Simulation summary

amorphous Ga-Zn oxide (Ga:Zn = 1:5), Zn atom (with a share of the trapped electrons; neighbours O at 1.89, 1.97 and 2.18 Å; nearest metal Zn at 2.40 Å; 2.2 Å from the defect) at an O vacancy holding one H (charge -1; as H on metal; the missing O was bonded to 1 Ga and 3 Zn; nearest metals Zn at 1.6 Å, Zn at 2.2 Å, Zn at 2.2 Å, Ga at 2.3 Å and Zn at 3.3 Å) | HSE06 ΔSCF on r²SCAN geometries (remark: not checked against measurements; a learned potential made the glass; it may ionize in a larger cell; metals trap two of the electrons, and in HSE06 such forms are almost never as stable as charge +1; without the cell's charged background, about 0.2 eV higher per unit of positive charge) | core-electron binding energy shift ΔCEBE of Zn 2p from the Zn mean in the defect-free film -0.37 eV
amorphous In-Ga-Zn oxide (In:Ga:Zn = 1:3:6), Zn atom (with a share of the trapped electrons; neighbours O at 1.94, 1.98 and 1.99 Å; nearest metal Zn at 2.39 Å; 3.46 Å from the defect) at interstitial H (charge -1; as a hydroxyl; nearest metals Zn at 2.2 Å, Zn at 2.4 Å, Ga at 2.4 Å, Zn at 2.7 Å and Zn at 2.8 Å) | LAK ΔSCF on r²SCAN geometries (remark: not checked against measurements; a learned potential made the glass; metals trap two of the electrons, and in HSE06 such forms are almost never as stable as charge +1; includes a lasting rearrangement of the glass; without the cell's charged background, about 0.2 eV higher per unit of positive charge) | core-electron binding energy shift ΔCEBE of Zn 2p from the Zn mean in the defect-free film -0.49 eV
amorphous oxide of In and Zn in the atomic ratio 1:5, Zn atom (neighbours O at 1.94, 2.01 and 2.04 Å; H at 1.66 Å; nearest metal Zn at 2.73 Å; 1.66 Å from the defect) at an O vacancy holding two H (charge 0; as two H on metals; the missing O was bonded to 4 Zn; nearest metals Zn at 1.9 Å, Zn at 1.9 Å, Zn at 2.3 Å, Zn at 2.4 Å and Zn at 3.1 Å) | HSE06 ΔSCF on r²SCAN geometries (remark: not checked against measurements; a learned potential made the glass) | core-electron binding energy shift ΔCEBE of Zn 2p from the Zn mean in the defect-free film 0.44 eV
amorphous In-Ga-Zn-O (In:Ga:Zn = 2:1:2), Zn atom (neighbours O at 1.85, 1.94, 2.02 and 2.04 Å; nearest metal Zn at 2.84 Å; 2.36 Å from the defect) at an O vacancy (charge +2; the missing O was bonded to 1 In, 1 Ga and 2 Zn; nearest metals Ga at 2.1 Å, Zn at 2.4 Å, In at 2.6 Å, Zn at 2.8 Å and In at 3.1 Å) | HSE06 ΔSCF on r²SCAN geometries (remark: not checked against measurements; a learned potential made the glass; includes a lasting rearrangement of the glass; without the cell's charged background, about 0.2 eV higher per unit of positive charge) | core-electron binding energy shift ΔCEBE of Zn 2p from the Zn mean in the defect-free film 0.29 eV